Within HSE06, trigonal diniobium carbide (Nb$_{2}$C) (P$\bar{3}$m1, no. 164) (-3.6% uniaxial strain along [0001], other dimensions held) is found to have a lowest ω$_{opt}$(Γ) (< 0 if imaginary) of 176.9 cm-1.
Within r²SCAN, Bi2TlO4F (C2/m) is found to have a lowest ω$_{opt}$(Γ) (< 0 if imaginary) of 50.81 cm-1, an average high-frequency dielectric constant of 5.913 and a n$_{avg}$ (long-wavelength limit, mean over directions) of 2.432.
rhombohedral Hf$_{2}$CTe (R$\bar{3}$m, no. 166) was studied in HSE06, where its near-Fermi-level density of states (DOS, window half-width ≈ 0.2 eV) equals 0.280 states/eV per atom and its Fermi-surface average of v$_{F}$ equals 3.900 10⁵ m/s.
Within vdW-DF-cx, hexagonal ReNi$_{5}$ (P$\bar{6}$2m, no. 189) is found to have a formation energy per atom of 0.0 eV atom⁻¹.
In3Al4P4As3 (R3m) (at 2 GPa) was studied in DD-r²SCANH, where its calculated E$_{gap}$ equals 1.7 eV.
GaCl2I (P-1) was studied in LDA (remark: without LO-TO splitting), where its highest phonon wavenumber at q = 0 (without LO–TO splitting) equals 418 cm-1.
cubic Nb$_{3}$Ru (Fm$\bar{3}$m, no. 225) was studied in r²SCAN (remark: without LO-TO splitting), where its highest phonon wavenumber at q = 0 (without LO–TO splitting) equals 232 cm-1.
Cd2Hg2ZnSe5 (Cm) (-1.5% biaxial strain in the (001) plane) was studied in PET-OMAD-S (machine-learned potential), where its mean atomic volume equals 27 Å3/atom.
Within r²SCAN, tetragonal BaAg$_{2}$Si$_{2}$ (I4/mmm, no. 139) (-1% biaxial strain in the (110) plane) is found to have a mean atomic volume of 22 Å3/atom.
Within r²SCAN+D3(BJ), trigonal WMoS$_{3}$Se (P3m1, no. 156) is found to have a mean atomic volume of 19 Å3/atom.
Within PET-OMAD-S (machine-learned potential), rhombohedral LaLuP$_{2}$ (R$\bar{3}$m, no. 166) is found to have an elastic stiffness c44 of 53.49 GPa, a polycrystalline Poisson's ratio ν (Hill average) of 0.325, a longitudinal wave velocity of the polycrystalline aggregate of 4.118 km s⁻¹, a transverse wave speed c$_{T}$ in a polycrystalline solid of 2.096 km s⁻¹ and a θ$_{D}$ from elastic constants of 244.0 K.
Ca2MgRh2 (Immm) was studied in r²SCAN, where its formation energy per atom equals -0.4 eV atom⁻¹.
monoclinic AgAl$_{2}$S$_{3}$I (Cm, no. 8) was studied in MACE-MPA-0+D3(BJ) (machine-learned potential), where its polycrystalline shear modulus in the Voigt-Reuss-Hill approximation equals 17.50 GPa, its E$_{VRH}$ equals 46.41 GPa, its polycrystalline Poisson's ratio ν (Hill average) equals 0.326, its longitudinal wave velocity of the polycrystalline aggregate equals 4.231 km s⁻¹, its transverse wave speed c$_{T}$ in a polycrystalline solid equals 2.148 km s⁻¹ and its θ$_{D}$ from elastic constants equals 248.2 K.
Within SOGGA, hexagonal CoSn (P6$_{3}$/mmc, no. 194) (remark: without LO-TO splitting) is found to have a highest phonon wavenumber at q = 0 (without LO–TO splitting) of 232 cm-1.
Mg2Pb2SnS5 (R3m) (+2.4% uniaxial strain along [0001], other dimensions held) was studied in PBEsol (remark: without LO-TO splitting), where its highest phonon wavenumber at q = 0 (without LO–TO splitting) equals 311 cm-1.
Ca4AsSe2Cl (I4/mmm) was studied in PBEsol, where its compression modulus equals 46 GPa.
Within r²SCAN, trigonal Mg$_{2}$PbS$_{3}$ (P$\bar{3}$m1, no. 164) is found to have a mean atomic volume of 20 Å3/atom.
Mg2Cd2SeS3 (P1) was studied in WC, where its formation energy per atom equals -0.9 eV atom⁻¹.
Within WC, hexagonal TiNb$_{2}$N$_{3}$ (P6$_{3}$mc, no. 186) is found to have a calculated E$_{gap}$ of 0.0 eV.
Within r²SCAN, NbNiSi (P-62m) is found to have an electron-phonon resistivity at 300 K of 122 μΩ·cm.
tetragonal LaZnSn$_{2}$ (P4/nmm, no. 129) was studied in HSE06, where its formation energy per atom equals -0.6 eV atom⁻¹.
tetragonal Sc$_{3}$NiCu$_{2}$ (P4/mmm, no. 123) was studied in PBEsol, where its near-Fermi-level density of states (DOS, window half-width ≈ 0.2 eV) equals 0.734 states/eV per atom, its polycrystalline shear modulus in the Voigt-Reuss-Hill approximation equals 44.75 GPa, its E$_{VRH}$ equals 117.6 GPa, its elastic stiffness c11 equals 154.8 GPa, its elastic stiffness c12 equals 82.78 GPa and its elastic stiffness c13 equals 80.14 GPa.
Within rSCAN, rhombohedral Pb$_{2}$SnBr$_{6}$ (R$\bar{3}$m, no. 166) (remark: doubtful: it includes the strain energy of another functional's geometry) is found to have a formation energy per atom of -1.1 eV atom⁻¹.
orthorhombic AuCu$_{4}$InSn$_{2}$ (Pmm2, no. 25) was studied in r²SCAN (remark: doubtful: the cell and its end members may not have kept one structure), where its ΔH$_{mix}$ relative to AuCu$_{4}$Sn$_{3}$ (Pmm2) and AuCu$_{4}$In$_{3}$ (Pmm2) equals 5.470 meV per atom.